Simulation summary

We ran HSE06 on C11H11NO6 (P-1) and found that its calculated lowest direct bandgap is 4.23 eV and its calculated band gap in the presence of spin-orbit coupling is 4.13 eV.